Simulation summary

According to r2SCAN+rVV10//rev-vdW-DF2, CH2CHC adsorbed on Ir(211) (remark: the same calculation in rev-vdW-DF2 missed its lab check) has a formation energy referenced to gas-phase CH4 and H2 of 2.10 eV.
At the DFT-r2SCAN level, Ru_Zr in Al3Zr (I4/mmm, tetragonal) (ZrAl3 prototype, tI16) shows a relaxation volume in a 200-site supercell of -9.5 Å^3, a shortest defect–Al distance of 2.51 Å, a distance of the Ru defect atom from the centre of its site of 0.44 Å and a net atomic charge of the Ru defect atom from Bader analysis of -2.56 e.
According to r2SCAN on HSE06 geometries, V_N in β-Si3N4 (charge +2, spin 1/2, on the N site with 3 Si at a mean 1.73 Å, about Cs symmetry, nucleus: N with 3 Si at 1.68 to 1.76 Å, 3.79 Å from the atom with the most spin, mean of 2 alike) (remark: this charge is never the stable one; in a test radical the isotropic part was over 25% off the all-electron value) has a ¹⁴N Fermi contact hyperfine constant of 4.74 MHz and a dipolar hyperfine coupling T of ¹⁴N (A∥ = A_iso + 2T) of 1.20 MHz.
At the r2SCAN with semicore states level, a Ga atom (bonded to 5 O at 1.83 to 2.04 Å) in amorphous InGaZnO4 of low density (5.53 g/cm³) (defect-free, quenched sample 7) (remark: such values missed their lab check; a learned potential made the glass) shows a quadrupole interaction constant C_Q of the ⁷¹Ga nucleus of 14.8 MHz.
According to RPBE + defect scattering theory, V_Si in CoSi2 (Fm-3m, cubic) (remark: not checked against measurements) has a residual resistivity per atomic percent in the dilute limit of 19.5 μΩ cm per at.%.
At the r2SCAN-D4//ωB97X-D3(BJ) level, the gas-phase dissociative ionization e⁻ + GeCpMe3 → GeMe3⁺ + Cp + 2 e⁻ (remark: not checked against measurements) shows an Eth (thermochemical, 0 K) of 8.93 eV.
At the r2SCAN ΔSCF on r2SCAN+rVV10 geometries level, a C atom (bonded to 2 H, C and Si) of intact adsorbed Si(nPr)(OMe)3 on dried amorphous SiO2, with strained, exposed Si and 1.4 free OH per nm² (coverage 0.69 per nm²) (remark: its lab check passed, but had no case like this; one small patch, and a learned potential made the glass; the surface is metastable, as it has a lower form) shows a C 1s binding energy (referenced to the vacuum level of the adsorbate-free surface, calibrated to one measured line) of 290.70 eV.
According to HISS, Au_Ga in GaP (total magnetization (μB): 2 for q = 0, 1 for q = -1) (remark: the spin is unsure; such values missed their lab check) has a classical (Franck-Condon) emission energy for radiative electron capture at charge 0 of 1.68 eV, a vertical optical transition energy for electron ionization at q = -1 of 2.02 eV, a vertical optical emission energy, defect to valence band, charge -1 before capture of 0.52 eV and a vertical excitation energy from the VBM to the defect level, initial charge state 0 of 0.86 eV.
According to r2SCAN+rVV10 on rescaled r2SCAN geometries, I trapped at a vacancy of Cu in CuAl2 (I4/mcm) (remark: not checked against measurements; the small cell strains the interstitial, raising its energy) has a log₁₀ cv for 50% I trapping at 100 °C (cv in vacancies per host atom) of -30.9, a log₁₀ cv for 50% I trapping at 400 °C (cv in vacancies per host atom) of -17.4 and a log₁₀ cv for 50% I trapping at 800 °C (cv in vacancies per host atom) of -11.2.
At the r2SCAN with HSE06 band edges level, B_N in AlN (remark: such peaks were too low in GaN) shows a photoluminescence peak energy for radiative recombination of a valence-band hole with the defect in charge state -1 of 2.26 eV.
According to DFT-r2SCAN, an O atom (bonded to 2 Ga and 1 Zn at 1.85 to 1.87 Å) in amorphous GaZnO_x (Ga/Zn = 2/1) (sample 2, generated by quenching, no defect introduced) (remark: such values missed their lab check; a learned potential made the glass) has a ¹⁷O quadrupole coupling constant (C_Q) of 4.90 MHz and a quadrupolar asymmetry parameter ηQ of 0.17.
At the ωB97M-V/SMD//B3LYP-D4 level, the second transition state in the aqueous oxidation of the Ga-N bond of Ga(OH)2(H2O)-NH2 (a cluster model of GaN) by H2O2 (3 further explicit waters, etchant at 1 mol/L, multistep oxidation; at this point: N-O forms, Ga-N breaks, O-O breaks and H transfer) (remark: probably too high, as this functional overestimates saddles with a long O-O bond) shows a Wiberg index of the scissile Ga–N bond to the leaving group of 0.09, an IAO charge on the central Ga atom of 1.34 e and a charge of the departing N atom in the intrinsic atomic orbital basis of -0.68 e.
According to r2SCAN+rVV10, an inhibitor layer of methanesulfonic acid (bound by MeSO3H + OH* → CH3SO3* + H2O) on amorphous Al2O3 with 7.2×10¹⁴ OH/cm² (grafting density 0.9 molecules/nm², 1.11 nm² simulation cell) (remark: one patch of a glass that a learned potential made; the slab has a lower form) has an average length of the O–Al bonds anchoring the molecules to the surface of 1.84 Å, a mean charge of a molecule's largest adsorbed fragment from Bader analysis of -0.90 e and a μ_cell(inhibited) − μ_cell(uninhibited), positive for the positive end outward of 0.22 e Å.
At the DFT-PBEsol level, RP-phase Sr4Ti3O10 ((001) film at +2% biaxial strain, space group Aea2, the ideal Ruddlesden-Popper cell's axes a ≤ b, single domain at 0 K and fixed strain) (remark: the same calculation in r2SCAN+rVV10 missed its lab check; the cell is polar, so this may be a frozen ferroelectric's response) shows an average static permittivity ⟨εs⟩ of 63.0, an out-of-plane static κ of 30.5, a static dielectric constant along a of 79.2, a static dielectric constant along b of 79.2 and a static εr along c of 30.5.
At the B2GP-PLYP-D3(BJ)//ωB97X-D3(BJ) level, the dipolar dissociation (DD) channel e⁻ + FeOBr2 → O⁻ + [FeBr2]⁺ + e⁻ (gas phase) (remark: not checked against measurements; spin-contaminated) shows an Eth (thermochemical, 0 K) of 9.88 eV.
At the ωB97M-V//ωB97X-D3(BJ) level, gaseous OsF5⁻ (anion of: osmium pentafluoride) shows a spin degeneracy of the electronic ground state of 5.
According to DFT-HSE06, O-site N in amorphous In-Ga mixed oxide ([In]:[Ga] = 1:5) (at the oxygen position bound to gallium at 1.91, 2.06 and 2.07 Å and to indium at 2.33 Å before defect formation) (remark: a learned potential made the glass; not checked against measurements, and a related check on crystals missed; a single hole may be bound too weakly; one site in one model) has a correlation energy U including structural relaxation of -0.52 eV.
According to CCSD(T)//ωB97X-D3(BJ), dissociative electron capture by gaseous GaClI2 to give GaI2 + Cl⁻ (remark: not checked against measurements) has an Eth (thermochemical, 0 K) of 0.48 eV.
According to r2SCAN-D4//ωB97X-D3(BJ), the formation of the loosely bound complex CF2BrCF2⁻ and a free Br atom by DEA to CF2BrCF2Br in the gas phase (parent molecule: 1,2-dibromotetrafluoroethane) (remark: not checked against measurements) has an Eth (thermochemical, 0 K) of 0.21 eV.
According to RPBE//rev-vdW-DF2, HCOOH* dissociation to CHOH* + O* on Cl/Mo(110) with 5.3 Cl atoms/nm² (periodic surface cell of 1.12 square nanometres) (remark: not checked against measurements; the layer rearranges into a higher form than its reference, and a lower one may exist) has a ΔE_rxn (species adsorbed separately) of -0.98 eV.
According to rev-vdW-DF2, solid Zn(Me)2 (crystalline molecular solid, P21/c symmetry, primitive-cell Z = 4) (remark: this method missed its lab check on differences between like compounds; probably too high, as the crystal has no thermal expansion or disorder) has an entropy change from crystal to vapour at 298 K and a pressure of 1 bar of 148 J/(mol K).
At the r2SCAN+rVV10//rev-vdW-DF2 level, CH3N(CH)CH3(a) → CH3N(C)CH3(a) + H(a) on the Co(0001) facet (remark: the same calculation in rev-vdW-DF2 missed its lab check) shows an activation energy from the adsorbed reactant of 0.19 eV.
At the RPBE//rev-vdW-DF2 level, Ni(CO)2* → Ni(CO)* + CO* on Si-terminated NiSi2(111) shows an activation energy from the adsorbed reactant of 0.74 eV.
At the r2SCAN+rVV10 level, the reaction [C4H9O3P]H* + MoO2Cl2 → [C4H9O3P]MoO2Cl* + HCl at a full inhibitor layer of butylphosphonic acid (bound by BuPO3H2 → PC4H10O3* + ½ H2; 5.6 per nm²), less one molecule per cell, on bare TiN(100) (1.78 nm² cell) (remark: not checked against measurements; the top may be a constrained point on the way into the layer) shows a TS energy relative to separated reactants of -0.18 eV.